Calculated properties

We ran transition-state theory on HSE06-D3(BJ)//r2SCAN+rVV10 on the etch step (*O)3Si(OH) + HF(g) → (*O)3SiF + H2O(g) (HF replacing OH) on OH-terminated a-SiO2, 4.1 OH/nm² (four-coordinate silicon site, initial bond distances to oxygen 1.60, 1.63, 1.64 and 1.64 Å, 1.45 nm² cell) (remark: r2SCAN+rVV10 missed its lab check on barriers; one patch of a glass that a learned potential made; one site of one small amorphous model; the surface is metastable, as it has a lower form) and found that its log10 of the rate constant of crossing the barrier in s⁻¹ (from the adsorbed state, 25 °C) is -9.8, its log10 of the rate constant of crossing the barrier in s⁻¹ (from the adsorbed state, 250 °C) is -0.4 and its log10 of the rate constant of crossing the barrier in s⁻¹ (from the adsorbed state, 600 °C) is 4.7.